1. stepped Si(001)-(2×1) with nonrebonded SB steps, H-terminated except at the reaction site, reaction SiH3CH3(g) → SiH2CH3* + H* (dissociative adsorption) at two neighbouring atoms of a step's edge (bare Si and bare Si), 4.73 nm² supercell: r2SCAN+rVV10 length of the new Si-Si bond in the product 2.35 Å, length of the new H-Si bond in the product 1.50 Å
2. 4H-SiC(0001), with one H on each top Si atom, reaction Si-H* + SiMe3(NMe2) → Si-SiMe3* + HNMe2 (ligand exchange on a hydrogen-ended surface), 0.98 nm² supercell: r2SCAN+rVV10 (remark: on the hexagonally stacked one of this polytype's two terraces) length of the new Si-Si bond in the product 2.49 Å